DFT results

| Formula | Symmetry | Method | Energy of formation [eV/atom] |
|---|---|---|---|
| tetragonal Cd3SSe2 | #119 | r2SCAN | -0.76 |